Calculated properties

We ran r2SCAN + T-matrix and Boltzmann transport on Si-site Er (Er(Si)) in 3C-silicon carbide (neutral, 1 unpaired electron, 1e20 defects/cm³) (remark: this method missed its lab check; leaves out scattering by the defect's spin or reorientation; may not be converged in the phonon mesh) and found that its phonon thermal conductivity at room temperature with the defect's mass mismatch but unchanged force constants is 183 W/mK and its LTC at room temperature with the defect modelled solely by changes in interatomic force constants is 222 W/mK.
We ran r2SCAN + T-matrix and Boltzmann transport on B-site Y (Y(B)) in cubic boron arsenide (space group F-43m) (charge +2, Y relaxed off the site, no free-carrier scattering) (remark: this method missed its lab check on dopants that give free carriers; rough, as it's largely extrapolated to long waves; rough, as its electronic state depends on the k-points; sensitive to a small gap between the defect's levels) and found that its lattice thermal conductivity at room temperature for a defect concentration of 1 × 10²¹ cm⁻³ is 24.0 W/mK.
When Hf-site Cu (Cu(Hf)) in m-hafnium oxide (charge -2, 1 unpaired electron, Cu relaxed off the site, no free-carrier scattering, 1e20 defects/cm³, axes a < b < c) is calculated with r2SCAN + T-matrix and Boltzmann transport (remark: this method missed its lab check on dopants that give free carriers; the defect's scattering is probably a little low; leaves out scattering by the defect's spin or reorientation; the host's anharmonic force constants fit less well than usual), the lattice thermal conductivity along the a axis at room temperature is 10.4 W/mK, the b-axis lattice thermal conductivity κ_lat at room temperature is 11.6 W/mK and the κph (⊥ ab, T = 300 K) is 8.87 W/mK.
We ran HSE06 (partly with r2SCAN force constants) + T-matrix and Boltzmann transport on Ir on Ge's site in zinc-blende GeSi (space group F-43m) (ordered model, neutral, 1 unpaired electron, 1e20 defects/cm³) (remark: the same calculation in r2SCAN missed its lab check; leaves out scattering by the defect's spin or reorientation; from a small supercell, whose images affect the defect strongly; the real, disordered material conducts heat much less well) and found that its phonon thermal conductivity at room temperature with the defect's mass mismatch but unchanged force constants is 49.8 W/mK and its LTC at room temperature with the defect modelled solely by changes in interatomic force constants is 36.8 W/mK.
We ran PBEsol (partly with r2SCAN force constants) + T-matrix and Boltzmann transport on C on Al's site in α-Al2O3 (space group R-3c) (charge -1, no free-carrier scattering, 1e20 defects/cm³, averaged over directions) (remark: the same calculation in r2SCAN missed its lab check on dopants that give free carriers; the defect's scattering is probably a little low) and found that its lattice thermal conductivity (T = 300 K, boundary mean free path Λb = 20 nm) is 10.2 W/mK, its lattice thermal conductivity (T = 300 K, boundary mean free path Λb = 100 nm) is 15.9 W/mK and its lattice thermal conductivity (T = 300 K, boundary mean free path Λb = 1000 nm) is 23.3 W/mK.
When O-site As (As(O)) in bixbyite indium oxide (space group Ia-3) (charge +3, As relaxed off the site, like an interstitial beside a vacancy, no free-carrier scattering, 1e20 defects/cm³) is calculated with r2SCAN + T-matrix and Boltzmann transport (remark: this method missed its lab check on dopants that give free carriers), the phonon thermal conductivity at room temperature with the defect's mass mismatch but unchanged force constants is 13.1 W/mK.
When Sn-site Cu (Cu(Sn)) in rutile tin dioxide (space group P4_2/mnm) (charge -1, 2 unpaired electrons, no free-carrier scattering, averaged over directions) is calculated with PBEsol (partly with r2SCAN force constants) + T-matrix and Boltzmann transport (remark: the same calculation in r2SCAN missed its lab check on dopants that give free carriers; the defect's scattering is probably a little low; leaves out scattering by the defect's spin or reorientation), the lattice heat conductivity for 1 × 10¹⁷ defects per cubic centimetre at room temperature is 38.4 W/mK, the lattice thermal conductivity κL (300 K, 1e18 defects/cm³) is 38.3 W/mK, the phonon thermal conductivity at room temperature and a defect density of 1 × 10¹⁹ cm⁻³ is 37.6 W/mK, the phonon thermal conductivity at room temperature and a defect density of 1 × 10²⁰ cm⁻³ is 32.5 W/mK and the lattice thermal conductivity at room temperature for a defect concentration of 1 × 10²¹ cm⁻³ is 18.6 W/mK.
When interstitial Mo in BN (space group F-43m) (neutral, 1e20 defects/cm³) is calculated with PBEsol (partly with r2SCAN force constants) + T-matrix and Boltzmann transport (remark: the same calculation in r2SCAN missed its lab check; from a small supercell, whose images affect the defect strongly), the lattice thermal conductivity (T = 300 K, boundary mean free path Λb = 20 nm) is 43.6 W/mK, the lattice thermal conductivity (T = 300 K, boundary mean free path Λb = 100 nm) is 78.1 W/mK and the lattice thermal conductivity (T = 300 K, boundary mean free path Λb = 1000 nm) is 105 W/mK.
When Mg on C's site in C (space group Fd-3m) (neutral, 2 unpaired electrons, 1e20 defects/cm³) is calculated with PBEsol (partly with r2SCAN force constants) + T-matrix and Boltzmann transport (remark: the same calculation in r2SCAN missed its lab check; leaves out scattering by the defect's spin or reorientation; rough, as its spin state depends on the k-points; sensitive to a small gap between the defect's levels), the lattice thermal conductivity (T = 300 K, boundary mean free path Λb = 20 nm) is 56.3 W/mK, the lattice thermal conductivity (T = 300 K, boundary mean free path Λb = 100 nm) is 125 W/mK and the lattice thermal conductivity (T = 300 K, boundary mean free path Λb = 1000 nm) is 188 W/mK.
When Cl on P's site in zinc-blende InP (space group F-43m) (neutral, Cl relaxed off the site, like an interstitial beside a vacancy) is calculated with r2SCAN + T-matrix and Boltzmann transport (remark: this method missed its lab check; rough, as an atom is too loosely held to be harmonic), the lattice heat conductivity for 1 × 10¹⁷ defects per cubic centimetre at room temperature is 62.5 W/mK, the lattice thermal conductivity κL (300 K, 1e18 defects/cm³) is 53.3 W/mK, the phonon thermal conductivity at room temperature and a defect density of 1 × 10¹⁹ cm⁻³ is 32.7 W/mK and the phonon thermal conductivity at room temperature and a defect density of 1 × 10²⁰ cm⁻³ is 13.6 W/mK.
When As at an interstitial site (As(i)) in β-gallium oxide (space group C2/m) (charge +5, no free-carrier scattering, 1e20 defects/cm³, averaged over directions) is calculated with HSE06 (partly with r2SCAN force constants) + T-matrix and Boltzmann transport (remark: the same calculation in r2SCAN missed its lab check on dopants that give free carriers; the defect's scattering is probably a little low), the lattice thermal conductivity (T = 300 K, boundary mean free path Λb = 20 nm) is 3.78 W/mK, the lattice thermal conductivity (T = 300 K, boundary mean free path Λb = 100 nm) is 5.37 W/mK and the lattice thermal conductivity (T = 300 K, boundary mean free path Λb = 1000 nm) is 7.97 W/mK.
When a substitutional I dopant (I(Ge)) in germanium (charge +1, no free-carrier scattering, 1e20 defects/cm³) is calculated with r2SCAN + T-matrix and Boltzmann transport (remark: this method missed its lab check on dopants that give free carriers; rough, as its electronic state depends on the k-points; sensitive to a small gap between the defect's levels), the phonon thermal conductivity at room temperature with the defect's mass mismatch but unchanged force constants is 51.4 W/mK and the LTC at room temperature with the defect modelled solely by changes in interatomic force constants is 28.1 W/mK.